Calculated properties

PBEsol+D3(BJ) gives the Li-Sn compound LiSn in #10 a density of states within about 0.4 eV of the Fermi energy of 0.275 states/eV per atom.

PBEsol gives Cd2SnPbGe2P2As2 in #1 a density of states within about 0.4 eV of the Fermi energy of 0.149 states/eV per atom, a Voigt–Reuss–Hill shear modulus of 22.95 GPa, a modulus of elasticity (Hill average) of 60.41 GPa, a frequency of the highest optical mode at Γ in the computed cell of 316.7 cm⁻¹, an alloy formation enthalpy from the P1 parent compounds CdSnGePAs and CdPbGePAs of 1.889 meV/atom and a Poisson's ratio from the Hill-averaged bulk and shear moduli of 0.316.

PBEsol gives the Ba-Ca-La compound Ba10CaLa in #139 (biaxial ε∥ = +2%, (100) plane) a density of states within about 0.4 eV of the Fermi energy of 1.551 states/eV per atom, a total energy per atom referenced to zero strain of 3.308 meV/atom and an average in-plane stress (tensile positive) of 0.467 GPa.

AM05 predicts that Ga2Al4N5P in #156 (biaxial ε∥ = +2.25%, (11-20) plane) has a density of states within about 0.4 eV of the Fermi energy of 0.073 states/eV per atom.

PBEsol predicts that the Pd-Al-Sn compound Pd2Al3Sn in #224 has a density of states within about 0.4 eV of the Fermi energy of 0.350 states/eV per atom, a Voigt–Reuss–Hill shear modulus of 40.35 GPa, a modulus of elasticity (Hill average) of 108.6 GPa, a frequency of the highest optical mode at Γ in the computed cell of 273.2 cm⁻¹, a Poisson's ratio from the Hill-averaged bulk and shear moduli of 0.345 and a vL (polycrystal) of 5.222 km/s.

SCAN predicts that the Mn-W-V compound MnW3V8 in #115 has a density of states within about 0.4 eV of the Fermi energy of 0.747 states/eV per atom, a spin polarization ratio near the Fermi energy of 32.39 % and a highest spin moment of any atom of 3.467 Bohr magnetons.

r2SCAN predicts that Ta2TiCo9 in P-3m1 (+3% biaxial strain in the (0001) plane) has a density of states within about 0.4 eV of the Fermi energy of 0.988 states/eV per atom, a total energy per atom referenced to zero strain of 33.87 meV/atom and an average in-plane stress (tensile positive) of 14.65 GPa.

HSE12s gives Ba4Mg2PtAuSn4 in Imm2 a density of states within about 0.4 eV of the Fermi energy of 0.624 states/eV per atom.

HSE12 predicts that VWGe4 in C2/m has a density of states within about 0.4 eV of the Fermi energy of 0.262 states/eV per atom.

r2SCAN+rVV10 gives the Co-Pd-Pt compound Co2Pd5Pt in #139 a density of states within about 0.4 eV of the Fermi energy of 0.895 states/eV per atom, a spin polarization ratio near the Fermi energy of -43.03 % and a highest spin moment of any atom of 2.356 Bohr magnetons.

HSE06 predicts that L10 MnPd in P4/mmm (-2.25% uniaxial strain along [110]) has a density of states within about 0.4 eV of the Fermi energy of 0.336 states/eV per atom, a frequency of the highest optical mode at Γ in the computed cell of 209.6 cm⁻¹, a highest spin moment of any atom of 4.509 Bohr magnetons, a total energy per atom referenced to zero strain of 3.906 meV/atom and a uniaxial stress (tension positive) of -3.676 GPa. In the lab, unstrained MnPd (CuAuI type, P4/mmm) shows an ordered moment of 4.4 μB (for Mn, 298 K, neutron diffraction).

r2SCAN+SOC predicts that the barium strontium copper antimonide BaSr3Cu4Sb4 in #12 has a density of states within about 0.4 eV of the Fermi energy of 0.171 states/eV per atom.

N12 gives Ti2VC2Si in #186 a density of states within about 0.4 eV of the Fermi energy of 0.395 states/eV per atom.

LDA predicts that the tantalum germanide TaGe in #43 has a density of states within about 0.4 eV of the Fermi energy of 0.806 states/eV per atom.

HSE06 gives Hf2ZrCN2 in #69 a density of states within about 0.4 eV of the Fermi energy of 0.189 states/eV per atom.

PBEsol predicts that A15 Nb3Ir has a density of states within about 0.4 eV of the Fermi energy of 0.762 states/eV per atom, a Voigt–Reuss–Hill shear modulus of 109.1 GPa, a modulus of elasticity (Hill average) of 284.4 GPa, an elastic stiffness coefficient c11 of 454.7 GPa, an elastic stiffness coefficient c12 of 134.7 GPa and an elastic stiffness coefficient c44 of 84.02 GPa.

HISS gives Ti3Mo3C4N2 in #99 (in the unit cell of Ti3Ta3C4N2) a density of states within about 0.4 eV of the Fermi energy of 0.346 states/eV per atom.

r2SCAN+SOC gives 312 MAX phase Ti3C2Ge (under biaxial strain of +1.6% in the (0001) plane, other dimensions fixed) a density of states within about 0.4 eV of the Fermi energy of 0.323 states/eV per atom, a total energy per atom referenced to zero strain of 8.915 meV/atom and an average in-plane stress (tensile positive) of 7.068 GPa.

HSE06 predicts that La6InAgZn4 in I4/mmm has a density of states within about 0.4 eV of the Fermi energy of 0.800 states/eV per atom.

LDA predicts that the Cs-Ag-Bi compound CsAg2Bi in #59 (in the unit cell of CsNa2Bi) has a density of states within about 0.4 eV of the Fermi energy of 0.186 states/eV per atom.

PBEsol predicts that Ba3La3AlGa2Si3 in #5 has a density of states within about 0.4 eV of the Fermi energy of 0.747 states/eV per atom.

HSE06 predicts that NiPt3Al8 in Pm-3m has a density of states within about 0.4 eV of the Fermi energy of 0.347 states/eV per atom, a Voigt–Reuss–Hill shear modulus of 45.44 GPa, a modulus of elasticity (Hill average) of 122.5 GPa, a frequency of the highest optical mode at Γ in the computed cell of 334.3 cm⁻¹, an alloy formation enthalpy from the Fm-3m parent compounds PtAl2 and NiAl2 of 4.937 meV/atom and a Poisson's ratio from the Hill-averaged bulk and shear moduli of 0.348.

rev-vdW-DF2 gives Ti2ZnSn in C2/m a density of states within about 0.4 eV of the Fermi energy of 0.797 states/eV per atom.

AM05 predicts that the Mg-Au-Sn compound MgAu4Sn in #216 has a density of states within about 0.4 eV of the Fermi energy of 0.396 states/eV per atom.